Computed values

Formula  System  Method  Remark  E_act vs. separately adsorbed reactants [eV]
Langmuir–Hinshelwood step acac(a) + H2O(a) → Hacac(a) + OH(a) over Rh(211)  Hacac: acetylacetone (enol), acac: acetylacetonate  r²SCAN+rVV10//rev-vdW-DF2  the same calculation in rev-vdW-DF2 missed its lab check; the slab's lower magnetic state isn't used  0.31
conversion of adsorbed CH2C(CH)CH2 and adsorbed oxygen into adsorbed CH2C(C)CH2 and adsorbed OH on Ru(10-15)  -  rev-vdW-DF2  this method missed its lab check  1.56